Simulation summary

We ran rev-vdW-DF2 on ordered Ge$_{0.25}$Si$_{0.75}$C (Pmm2) and found that its lattice parameter a is 3.147 Å, its unit-cell parameter b is 6.497 Å, its unit-cell parameter c is 5.530 Å, its crystal density is 3.010 g/cm³ and its mean nearest-neighbour distance is 1.717 Å.

We ran SevenNet-l3i5 (machine-learned potential) on ScLaO$_3$ (R32) and found that its ΔH$_f$ is -3.4 eV/atom.

We ran PBE on ordered PbS$_{0.5}$Se$_{0.5}$ (R3m) and found that its atomic volume is 37 Å³/atom.

When Na$_3$Ag$_2$Cl$_5$ (C2/m) (ε_[001] = +1.5%, uniaxial) is calculated with PBE, the energy relative to the unstrained structure is 0.299 meV per atom and the uniaxial stress (tension positive) is 0.421 GPa.